Relaxed structures from a DFT study of As on Ga's site at the P core of the Lomer edge dislocation in GaP (F-43m)

They can include metastable forms and reference structures, such as a clean host or a free molecule. Learned potentials proposed many of the starting structures, and made any amorphous part.

The defect in the dipole's cell (AsGa279P280), relaxed in r2SCAN:
560
Lattice="19.1433 -19.3605 -1.9294 19.1434 19.3605 1.9258 0 0 15.4207" pbc="T T T"
Ga 19.162 -17.316 -0.006
P 17.328 -15.923 -0.035
P 21.174 -15.925 -0.006
Ga 19.645 -11.775 -0.028
Ga 23.482 -11.799 0.001
Ga 15.905 -11.679 -0.005
Ga 12.147 -11.508 -0.002
P 25.486 -10.452 -0.001
P 21.585 -10.379 0.01
P 10.211 -10.254 -0.001
P 14.08 -10.263 -0.002
P 17.817 -10.343 -0.014
Ga 8.301 -6.415 0.001
Ga 12.129 -6.418 0.002
Ga 15.891 -6.326 0.01
Ga 19.596 -6.205 -0.01
Ga 23.476 -6.169 -0.023
Ga 27.384 -6.121 -0.006
Ga 31.324 -6.129 -0.003
P 10.215 -5.163 0.001
P 6.465 -5.024 0
P 13.971 -5.037 0.006
P 17.659 -4.834 -0.003
P 21.475 -4.814 -0.008
P 33.347 -4.776 -0.003
P 25.375 -4.742 -0.015
P 29.353 -4.657 -0.004
Ga 8.998 -1.186 0.001
Ga 11.421 -1.191 0.001
Ga 5.325 -0.791 0
Ga 15.088 -0.788 -0.001
Ga 1.469 -0.723 -0.002
Ga 18.944 -0.709 -0.002
Ga 22.83 -0.663 -0.003
Ga 35.865 -0.68 -0.007
Ga 26.782 -0.571 -0.004
Ga 31.905 -0.589 -0.01
P 19.43 -13.243 1.812
P 18.781 -18.656 1.925
Ga 17.502 -14.588 1.885
Ga 21.365 -14.554 1.918
P 23.368 -13.177 1.941
P 15.818 -13.017 1.914
Ga 10.219 -8.965 1.928
Ga 14.089 -8.978 1.93
Ga 17.884 -9.024 1.918
Ga 25.494 -9.011 1.921
Ga 21.654 -8.912 1.894
P 8.283 -7.706 1.928
P 12.16 -7.712 1.929
P 15.987 -7.658 1.941
P 19.708 -7.569 1.918
P 23.577 -7.552 1.895
P 27.427 -7.556 1.923
Ga 10.211 -3.882 1.928
Ga 6.58 -3.714 1.928
Ga 13.845 -3.72 1.929
Ga 17.467 -3.478 1.926
Ga 21.289 -3.444 1.923
Ga 25.23 -3.36 1.923
Ga 33.477 -3.377 1.924
Ga 29.352 -3.225 1.924
P 8.455 -2.428 1.928
P 11.969 -2.432 1.928
P 4.919 -2.128 1.929
P 15.497 -2.126 1.926
P 19.286 -2.06 1.925
P 23.147 -2.025 1.924
P 35.556 -2.039 1.923
P 27.157 -1.919 1.924
P 31.545 -1.935 1.923
Ga 7.85 1.838 1.93
Ga 12.552 1.833 1.927
Ga 3.878 2.011 1.927
Ga 16.526 2.015 1.926
Ga 20.387 2.063 1.926
Ga 24.173 2.123 1.925
Ga 34.5 2.077 1.905
Ga 27.696 2.579 1.924
Ga 30.993 2.568 1.923
P 10.2 2.987 1.928
P 5.977 3.338 1.932
P 14.421 3.332 1.927
P 18.372 3.443 1.926
P 22.191 3.495 1.926
P 25.754 3.776 1.925
P 32.939 3.755 1.922
P 29.349 4.121 1.925
Ga 8.261 7.418 1.928
Ga 12.142 7.416 1.927
Ga 16.064 7.555 1.926
Ga 19.902 7.59 1.926
Ga 23.65 7.694 1.926
Ga 27.414 7.857 1.925
P 10.203 8.882 1.927
P 14.064 8.903 1.927
P 17.965 8.971 1.926
P 21.738 9.026 1.925
P 25.483 9.102 1.925
Ga 16.11 13.148 1.926
Ga 19.969 13.137 1.926
Ga 23.692 13.05 1.926
P 18.091 14.529 1.927
P 21.904 14.518 1.927
P 34.028 0.765 3.849
Ga 33.021 5.078 3.849
Ga 19.156 -17.31 3.853
P 17.334 -15.9 3.853
P 21.163 -15.913 3.853
As 19.788 -11.882 3.853
Ga 15.947 -11.724 3.853
Ga 23.489 -11.739 3.853
Ga 12.173 -11.511 3.854
P 17.908 -10.415 3.854
P 25.511 -10.439 3.852
P 10.228 -10.258 3.854
P 14.126 -10.28 3.853
P 21.748 -10.152 3.854
Ga 8.302 -6.415 3.855
Ga 12.129 -6.417 3.854
Ga 15.89 -6.32 3.854
Ga 19.601 -6.208 3.853
Ga 23.465 -6.19 3.853
Ga 27.384 -6.121 3.852
Ga 31.325 -6.128 3.852
P 10.216 -5.164 3.854
P 6.465 -5.024 3.855
P 13.97 -5.034 3.854
P 17.662 -4.835 3.853
P 21.477 -4.817 3.853
P 25.366 -4.754 3.853
P 33.348 -4.774 3.852
P 29.354 -4.656 3.852
Ga 8.998 -1.187 3.855
Ga 11.421 -1.191 3.854
Ga 5.321 -0.788 3.856
Ga 15.089 -0.788 3.854
Ga 1.466 -0.718 3.855
Ga 18.945 -0.71 3.853
Ga 22.83 -0.664 3.853
Ga 35.865 -0.678 3.851
Ga 26.782 -0.571 3.853
Ga 31.91 -0.585 3.852
P 7.423 0.517 3.856
P 12.987 0.516 3.854
P 3.513 0.667 3.857
P 16.893 0.669 3.853
P 20.769 0.717 3.853
P 24.656 0.79 3.853
P 28.224 1.299 3.852
P 30.463 1.289 3.852
Ga 10.195 4.455 3.855
Ga 6.122 4.73 3.861
Ga 14.258 4.715 3.854
Ga 18.159 4.809 3.854
Ga 21.973 4.855 3.853
Ga 25.656 5.097 3.853
Ga 29.344 5.367 3.853
P 8.232 5.975 3.857
P 12.161 5.971 3.855
P 16.149 6.159 3.854
P 20.014 6.222 3.853
P 23.72 6.369 3.853
P 27.415 6.575 3.853
P 31.278 6.57 3.851
Ga 10.212 10.329 3.854
Ga 14.076 10.334 3.854
Ga 17.963 10.361 3.854
Ga 21.739 10.365 3.853
Ga 25.497 10.394 3.853
P 16.03 11.745 3.854
P 23.617 11.735 3.853
P 12.145 11.796 3.854
P 19.871 11.768 3.854
Ga 18.274 15.904 3.853
Ga 22.096 15.876 3.854
P 20.274 17.291 3.853
P 18.781 -18.656 5.781
Ga 17.503 -14.587 5.82
Ga 21.366 -14.554 5.787
P 23.369 -13.178 5.765
P 15.818 -13.016 5.793
Ga 10.219 -8.965 5.78
Ga 14.089 -8.978 5.777
Ga 17.884 -9.024 5.789
Ga 25.495 -9.011 5.784
Ga 21.655 -8.911 5.813
P 8.283 -7.707 5.781
P 12.16 -7.713 5.778
P 15.987 -7.658 5.767
P 19.708 -7.569 5.788
P 23.577 -7.551 5.811
P 27.428 -7.555 5.783
Ga 10.211 -3.882 5.781
Ga 6.58 -3.715 5.782
Ga 13.844 -3.72 5.779
Ga 17.467 -3.478 5.781
Ga 21.289 -3.444 5.783
Ga 25.23 -3.36 5.782
Ga 33.477 -3.377 5.78
Ga 29.352 -3.225 5.781
P 8.455 -2.429 5.781
P 11.969 -2.432 5.781
P 4.919 -2.129 5.782
P 15.497 -2.126 5.781
P 19.286 -2.06 5.781
P 23.147 -2.025 5.782
P 35.555 -2.04 5.779
P 27.157 -1.919 5.781
P 31.544 -1.935 5.78
Ga 7.849 1.838 5.782
Ga 12.551 1.833 5.781
Ga 3.871 2.019 5.783
Ga 16.526 2.015 5.781
Ga 20.386 2.062 5.781
Ga 24.172 2.122 5.781
Ga 34.504 2.092 5.779
Ga 27.695 2.578 5.78
Ga 30.99 2.568 5.78
P 10.198 2.988 5.782
P 5.973 3.336 5.782
P 14.42 3.332 5.782
P 18.371 3.443 5.781
P 22.19 3.495 5.781
P 25.753 3.776 5.78
P 32.934 3.76 5.78
P 29.347 4.121 5.78
Ga 8.273 7.425 5.782
Ga 12.148 7.417 5.782
Ga 16.067 7.555 5.782
Ga 19.905 7.59 5.781
Ga 23.655 7.694 5.78
Ga 27.424 7.857 5.78
P 10.215 8.885 5.782
P 14.069 8.903 5.782
P 17.967 8.971 5.782
P 21.742 9.025 5.781
P 25.49 9.1 5.78
Ga 16.11 13.149 5.782
Ga 19.969 13.138 5.781
Ga 23.691 13.051 5.781
P 18.091 14.53 5.781
P 21.904 14.518 5.781
P 19.431 -13.242 5.893
Ga 19.162 -17.316 7.713
P 17.328 -15.922 7.741
P 21.174 -15.925 7.712
Ga 19.645 -11.775 7.734
Ga 23.482 -11.798 7.705
Ga 15.905 -11.679 7.712
Ga 12.147 -11.508 7.71
P 25.486 -10.452 7.706
P 21.585 -10.378 7.696
P 10.211 -10.254 7.71
P 14.08 -10.264 7.71
P 17.817 -10.343 7.721
Ga 8.301 -6.415 7.708
Ga 12.129 -6.419 7.705
Ga 15.891 -6.326 7.697
Ga 19.596 -6.205 7.716
Ga 23.476 -6.168 7.729
Ga 27.384 -6.12 7.711
Ga 31.324 -6.128 7.708
P 10.216 -5.164 7.707
P 6.465 -5.025 7.709
P 13.971 -5.037 7.702
P 17.659 -4.834 7.709
P 21.475 -4.814 7.714
P 33.347 -4.774 7.708
P 25.375 -4.741 7.721
P 29.354 -4.655 7.709
Ga 8.998 -1.187 7.707
Ga 11.42 -1.192 7.708
Ga 5.321 -0.788 7.708
Ga 15.088 -0.788 7.708
Ga 1.466 -0.718 7.71
Ga 18.944 -0.71 7.709
Ga 22.83 -0.664 7.71
Ga 35.865 -0.678 7.707
Ga 26.781 -0.571 7.71
Ga 31.909 -0.585 7.708
P 7.423 0.516 7.708
P 12.986 0.516 7.709
P 3.513 0.667 7.708
P 16.892 0.669 7.708
P 20.768 0.717 7.709
P 24.656 0.79 7.709
P 34.028 0.766 7.71
P 28.224 1.3 7.709
P 30.463 1.289 7.708
Ga 10.195 4.454 7.709
Ga 6.122 4.729 7.704
Ga 14.258 4.715 7.709
Ga 18.159 4.809 7.709
Ga 21.973 4.856 7.708
Ga 25.656 5.098 7.707
Ga 33.022 5.078 7.71
Ga 29.345 5.368 7.707
P 8.232 5.974 7.707
P 12.161 5.97 7.709
P 16.148 6.158 7.709
P 20.013 6.222 7.709
P 23.72 6.369 7.708
P 27.416 6.575 7.708
P 31.278 6.57 7.708
Ga 10.212 10.329 7.71
Ga 14.076 10.334 7.709
Ga 17.963 10.361 7.709
Ga 21.739 10.365 7.708
Ga 25.497 10.394 7.708
P 16.03 11.746 7.709
P 23.616 11.735 7.708
P 12.145 11.797 7.71
P 19.871 11.769 7.709
Ga 18.273 15.904 7.709
Ga 22.095 15.876 7.708
P 20.273 17.292 7.708
P 18.785 -18.661 9.64
Ga 21.397 -14.557 9.638
Ga 17.578 -14.52 9.638
P 23.401 -13.198 9.633
P 19.542 -13.149 9.648
P 15.836 -13.003 9.638
Ga 10.211 -8.963 9.637
Ga 14.071 -8.969 9.637
Ga 17.826 -8.992 9.643
Ga 21.598 -8.995 9.632
Ga 25.481 -9.022 9.635
Ga 29.347 -9.034 9.635
P 8.276 -7.704 9.637
P 12.145 -7.705 9.637
P 15.949 -7.625 9.637
P 19.691 -7.585 9.637
P 23.53 -7.605 9.635
P 27.415 -7.562 9.635
Ga 10.21 -3.883 9.634
Ga 6.58 -3.714 9.635
Ga 13.844 -3.722 9.63
Ga 17.463 -3.478 9.637
Ga 21.285 -3.441 9.639
Ga 25.232 -3.353 9.645
Ga 33.477 -3.377 9.636
Ga 29.352 -3.224 9.637
P 8.455 -2.428 9.634
P 11.969 -2.434 9.633
P 4.919 -2.128 9.636
P 15.495 -2.126 9.636
P 19.282 -2.059 9.637
P 23.145 -2.023 9.639
P 35.555 -2.039 9.635
P 27.16 -1.915 9.641
P 31.545 -1.934 9.637
Ga 7.851 1.837 9.634
Ga 12.551 1.832 9.636
Ga 3.879 2.011 9.638
Ga 16.525 2.015 9.636
Ga 20.386 2.063 9.636
Ga 24.173 2.124 9.636
Ga 27.696 2.581 9.635
Ga 30.994 2.569 9.636
P 10.201 2.987 9.636
P 5.978 3.337 9.632
P 14.421 3.331 9.637
P 18.371 3.443 9.636
P 22.191 3.496 9.636
P 25.755 3.778 9.635
P 32.94 3.756 9.637
P 29.35 4.122 9.635
Ga 8.261 7.418 9.636
Ga 12.142 7.416 9.637
Ga 16.063 7.555 9.637
Ga 19.902 7.59 9.636
Ga 23.65 7.694 9.636
Ga 27.414 7.856 9.636
P 10.203 8.882 9.636
P 14.064 8.902 9.636
P 17.964 8.971 9.636
P 21.738 9.025 9.636
P 25.483 9.101 9.636
Ga 16.11 13.149 9.637
Ga 19.968 13.138 9.636
Ga 23.691 13.051 9.635
P 18.091 14.53 9.636
P 21.904 14.518 9.636
Ga 34.501 2.078 9.653
Ga 19.167 -17.31 11.564
P 17.36 -15.88 11.563
P 21.182 -15.927 11.563
Ga 19.663 -11.775 11.563
Ga 23.49 -11.803 11.563
Ga 15.911 -11.674 11.564
Ga 12.149 -11.508 11.564
P 25.489 -10.454 11.563
P 21.594 -10.383 11.563
P 10.211 -10.255 11.565
P 14.081 -10.263 11.564
P 17.824 -10.341 11.564
Ga 8.297 -6.413 11.565
Ga 12.122 -6.413 11.564
Ga 15.873 -6.307 11.564
Ga 19.594 -6.216 11.564
Ga 23.449 -6.204 11.563
Ga 27.376 -6.125 11.562
Ga 31.32 -6.13 11.562
P 10.21 -5.159 11.565
P 6.462 -5.022 11.564
P 13.957 -5.023 11.564
P 17.658 -4.836 11.564
P 21.469 -4.82 11.564
P 25.355 -4.764 11.563
P 33.345 -4.776 11.562
P 29.348 -4.66 11.562
Ga 9 -1.19 11.563
Ga 11.424 -1.197 11.564
Ga 5.326 -0.792 11.565
Ga 15.086 -0.789 11.564
Ga 1.469 -0.723 11.567
Ga 18.942 -0.708 11.564
Ga 22.829 -0.66 11.563
Ga 35.865 -0.68 11.565
Ga 26.785 -0.562 11.564
Ga 31.906 -0.588 11.569
P 7.427 0.516 11.563
P 12.986 0.515 11.564
P 3.517 0.661 11.566
P 16.891 0.669 11.564
P 20.767 0.718 11.564
P 24.656 0.793 11.564
P 34.024 0.759 11.575
P 28.227 1.305 11.564
P 30.465 1.29 11.564
Ga 10.202 4.452 11.564
Ga 6.146 4.716 11.564
Ga 14.26 4.715 11.564
Ga 18.16 4.809 11.564
Ga 21.974 4.856 11.564
Ga 25.658 5.098 11.563
Ga 33.04 5.084 11.561
Ga 29.351 5.368 11.563
P 8.242 5.971 11.564
P 12.163 5.97 11.564
P 16.149 6.159 11.564
P 20.014 6.222 11.564
P 23.721 6.37 11.563
P 27.419 6.574 11.563
P 31.286 6.569 11.563
Ga 14.072 10.334 11.564
Ga 17.96 10.361 11.564
Ga 21.736 10.365 11.563
Ga 25.492 10.394 11.563
P 16.027 11.745 11.564
P 23.613 11.736 11.563
P 12.139 11.795 11.564
P 19.869 11.769 11.563
Ga 18.273 15.904 11.564
Ga 22.095 15.876 11.563
P 20.274 17.291 11.563
P 18.784 -18.661 13.487
Ga 21.397 -14.557 13.488
Ga 17.578 -14.52 13.489
P 23.401 -13.198 13.493
P 19.542 -13.149 13.479
P 15.836 -13.003 13.49
Ga 10.21 -8.963 13.492
Ga 14.071 -8.969 13.491
Ga 17.826 -8.992 13.484
Ga 21.598 -8.996 13.495
Ga 25.48 -9.022 13.491
Ga 29.347 -9.034 13.491
P 8.276 -7.703 13.492
P 12.145 -7.705 13.492
P 15.949 -7.625 13.491
P 19.691 -7.585 13.491
P 23.53 -7.605 13.491
P 27.415 -7.562 13.49
Ga 10.21 -3.882 13.495
Ga 6.581 -3.715 13.493
Ga 13.844 -3.722 13.498
Ga 17.463 -3.478 13.49
Ga 21.285 -3.441 13.488
Ga 25.231 -3.354 13.482
Ga 33.475 -3.38 13.49
Ga 29.349 -3.228 13.489
P 8.455 -2.426 13.493
P 11.969 -2.433 13.496
P 4.92 -2.13 13.493
P 15.495 -2.126 13.492
P 19.282 -2.059 13.49
P 23.145 -2.023 13.488
P 35.555 -2.045 13.49
P 27.159 -1.916 13.486
P 31.538 -1.943 13.489
Ga 7.856 1.833 13.492
Ga 12.552 1.832 13.492
Ga 3.884 2.008 13.493
Ga 16.526 2.015 13.491
Ga 20.386 2.063 13.491
Ga 24.173 2.124 13.491
Ga 34.518 2.106 13.489
Ga 27.698 2.583 13.491
Ga 30.997 2.57 13.491
P 10.203 2.986 13.492
P 5.985 3.331 13.492
P 14.421 3.331 13.492
P 18.371 3.443 13.492
P 22.191 3.496 13.491
P 25.755 3.778 13.491
P 32.941 3.765 13.49
P 29.352 4.123 13.491
Ga 8.264 7.416 13.492
Ga 12.143 7.415 13.492
Ga 16.064 7.555 13.492
Ga 19.902 7.59 13.491
Ga 23.65 7.694 13.491
Ga 27.414 7.856 13.491
P 10.204 8.882 13.492
P 14.064 8.902 13.492
P 17.964 8.971 13.492
P 21.738 9.025 13.491
P 25.483 9.101 13.491
Ga 16.108 13.148 13.492
Ga 19.967 13.137 13.491
Ga 23.69 13.051 13.49
P 18.09 14.528 13.491
P 21.902 14.518 13.491
P 7.424 0.518 15.422
P 12.987 0.516 15.42
P 3.517 0.662 15.421
P 16.893 0.669 15.419
P 20.769 0.717 15.418
P 24.656 0.791 15.418
P 34.023 0.759 15.404
P 28.224 1.3 15.417
P 30.463 1.288 15.416
Ga 10.202 4.453 15.42
Ga 6.146 4.716 15.421
Ga 14.26 4.715 15.419
Ga 18.16 4.809 15.419
Ga 21.974 4.856 15.419
Ga 25.658 5.098 15.419
Ga 33.041 5.084 15.419
Ga 29.351 5.369 15.419
P 8.242 5.971 15.421
P 12.163 5.97 15.42
P 16.149 6.159 15.419
P 20.014 6.222 15.419
P 23.721 6.37 15.419
P 27.419 6.574 15.418
P 31.287 6.57 15.418
Ga 14.072 10.334 15.42
Ga 17.96 10.361 15.419
Ga 21.736 10.365 15.419
Ga 25.492 10.395 15.418
P 16.027 11.745 15.42
P 23.613 11.736 15.418
P 12.139 11.795 15.42
P 19.869 11.769 15.419
Ga 18.274 15.901 15.419
Ga 22.097 15.873 15.419
P 20.275 17.286 15.419
